Computed values

DFT-r2SCAN predicts that a neutral vacancy on the oxygen sublattice in BaLaMgRuO6 (I-4) (O-rich) has a formation energy of 3.92 eV.